Computed values

| Crystal | Case | Method | Remark | Result |
|---|---|---|---|---|
| H as an interstitial at the interface of NiSi0.5Ge0.5(010) on Si0.5Ge0.5(001) | 1.62×10¹⁴ per cm² | r2SCAN | another sort of site lies lower; a nearly equal site gives another shift; an idealized interface; this method failed its lab check | energy of segregation to the interface from within Si0.5Ge0.5 -1.22 eV; energy of segregation to the interface from within NiSi0.5Ge0.5 -0.47 eV; partition energy in NiSi0.5Ge0.5 relative to Si0.5Ge0.5 -0.74 eV |
| Ge→Sb substitution at the NiGe(101)/Ge(111) junction interface | impurity sheet density 0.9×10¹⁴ cm⁻² | r2SCAN | the reference site may not be converged; an idealized interface; this method failed its lab check | E_seg (from bulk Ge) -1.12 eV; energy of segregation to the interface from within NiGe -0.63 eV |
| Si→Al substitution at the ScSi(010)/Si(001) junction interface | impurity sheet density 1.69×10¹⁴ cm⁻² | r2SCAN | a nearly equal site gives another shift; the reference site may not be converged; a lone dopant may differ; an idealized interface; this method failed its lab check | E_seg (from bulk Si) -1.08 eV; energy of segregation to the interface from within ScSi -0.95 eV; partitioning energy (bulk ScSi minus bulk Si) -0.13 eV |
| In0.5Al0.5P/In0.5Ga0.5P(001) heterojunction with an interfacial N_P defect | impurity sheet density 0.78×10¹⁴ cm⁻² | r2SCAN | - | energy of segregation to the interface from within In0.5Ga0.5P -0.63 eV; energy of segregation to the interface from within In0.5Al0.5P 0.00 eV; band offset shift (In0.5Al0.5P − In0.5Ga0.5P) 0.00 eV |
| O as an interstitial at the interface of NiSi2(001) on Si(001) | 0.84×10¹⁴ per cm² | r2SCAN | an idealized interface; this method failed its lab check | E_seg (from bulk Si) -0.16 eV; energy of segregation to the interface from within NiSi2 -1.83 eV; dopant-induced shift of the electron Schottky barrier 0.04 eV |
| Sb in place of Si at the interface of Er3Si5(11-21) on Si(001) | 1.69×10¹⁴ per cm² | r2SCAN | a nearly equal site gives another shift; the reference site may not be converged; a lone dopant may differ; an idealized interface; this method failed its lab check | E_seg (from bulk Si) -1.44 eV; energy of segregation to the interface from within Er3Si5 -0.40 eV; partitioning energy (bulk Er3Si5 minus bulk Si) -1.04 eV |
| hydrogen interstitial at the interface between AlAs and the GaAs(001) substrate | impurity sheet density 1.56×10¹⁴ cm⁻² | HSE06 | a nearly equal site gives another shift | energy of segregation to the interface from within GaAs -0.10 eV; energy of segregation to the interface from within AlAs 0.03 eV; partition energy in AlAs relative to GaAs -0.12 eV; band offset shift (AlAs − GaAs) -0.09 eV |
| substitutional Sb on Ge or Si sites at the Ge/Si(110) interface | impurity sheet density 1.59×10¹⁴ cm⁻² | r2SCAN | - | E_seg (from bulk Si) 0.03 eV; E_seg (from bulk Ge) 0.01 eV; E(impurity in Ge) − E(impurity in Si) 0.02 eV |
| Bi in place of Ge or Si at the interface of Si0.5Ge0.5 on Si(111) | 0.65×10¹⁴ per cm² | r2SCAN | the alloy is an ordered stand-in | E_seg (from bulk Si) 0.00 eV; energy of segregation to the interface from within Si0.5Ge0.5 -0.06 eV |
| Mo in place of Ti at the interface of TiC(111) on 4H-SiC(000-1) | 3.05×10¹⁴ per cm² | r2SCAN | an idealized interface; this method failed its lab check on Si and Ge | energy of segregation to the interface from within TiC 0.10 eV; dopant-induced shift of the electron Schottky barrier 0.17 eV |
| substitutional Si on the Ge site at the GeO2/Ge(001) interface | impurity sheet density 0.78×10¹⁴ cm⁻² | r2SCAN | an idealized interface; this method failed its lab check | E_seg (from bulk Ge) -3.84 eV; upward shift of the GeO2 band edges relative to germanium caused by the dopant 0.00 eV |
| Si→Sb substitution at the WSi2(110)/Si(001) junction interface | impurity sheet density 0.56×10¹⁴ cm⁻² | r2SCAN | a nearly equal site gives another shift; the reference site may not be converged; an idealized interface; this method failed its lab check | E_seg (from bulk Si) -0.78 eV; energy of segregation to the interface from within WSi2 -2.45 eV |